Computed values

crystal; symmetry; system; method; remark; result
cubic Pd₃Bi₂S₂; I2₁3; W on the Bi site, substitution level 1/8; BEEF-vdW; -; D(E) averaged from about 0.4 eV below to about 0.4 eV above E_F 0.475 states/eV per atom
tetragonal La₅Zn₂Sn; I4/mcm; In on the Zn site, substitution level 1/8; r2SCAN+D3(BJ); -; D(E) averaged from about 0.4 eV below to about 0.4 eV above E_F 1.068 states/eV per atom
kesterite-type Cu₂ZnSnSe₄; -; Ir on the Cu site (site 1 of 2), substitution level 1/10; HSE06; doubtful: it includes the strain energy of another functional's geometry; energy of substitution 3.00 eV
orthorhombic Sc₃FeC₄ (0 1 0) surface; Immm; 8.6 Å thick; r²SCAN; -; "mean nearest-neighbor separation 1.811 Å; film thickness measured between the outermost atomic centers 7.695 Å; minimum distance between any two atoms 1.341 Å"
monoclinic Nb₂O₃ (1 0 0) surface; C2/c; 8.2 Å thick; HSE06; doubtful: it includes the strain energy of another functional's geometry; surface energy 1.21 J m⁻²
monoclinic Hf₃TaNb₂C₆ (0 1 0) surface; C2/m; 9.6 Å thick; HSE06; -; electron work function 3.55 eV
Zr5NbC6; C2/m; Si substituting for C (site 2 of 2), 1 in 18; SevenNet-l3i5 (machine-learned potential); -; energy of substitution 2.09 eV
arsenopyrite-type FeAsTe (0 1 0) surface; -; 12.1 Å thick; v2-sregTM; -; E_vac − E_VBM 5.18 eV
monoclinic K₂Cd₃SnP₄ (0 1 0) surface; Cm; 8.6 Å thick; GGA-PBEsol; -; surface energy 0.51 J m⁻²
monoclinic Sb₂AsS₂; C2/m; Ga on the As site, Ga doping level: 10%; rVV10; -; D(E) averaged from about 0.4 eV below to about 0.4 eV above E_F 0.052 states/eV per atom
tetragonal TiTaMo₂ (1 1 0) surface; P4mm; 11.1 Å thick; r2SCAN+SOC; -; D(E) averaged from about 0.2 eV below to about 0.2 eV above E_F 0.936 states/eV per atom
rhombohedral Be₁₇Zr₂; R3̄m; neutral Be vacancy (10-fold site), 38-atom supercell; r2SCAN+SOC; -; D(E) averaged from about 0.4 eV below to about 0.4 eV above E_F 0.175 states/eV per atom
LaCuNiGe2; I-4m2; -; SG4; -; D(E) averaged from about 0.2 eV below to about 0.2 eV above E_F 0.457 states/eV per atom
Ca2YAg; P4mm; -; GGA-PBEsol; -; D(E) averaged from about 0.4 eV below to about 0.4 eV above E_F 1.137 states/eV per atom
Sn2O3; R-3; sheet, 1 layer; optB86b-vdW; -; E_vac − E_CBM 2.75 eV
tetragonal Hf₂Pd₉Sn; P4/mmm; neutral antisite Hf on the Pd sublattice (site 4 of 4), 24-atom supercell; r²SCAN; -; "mean radial shift ⟨Δr⟩ of the defect's first neighbours (negative if inward) 0.040 Å; largest host-atom relaxation distance 0.188 Å"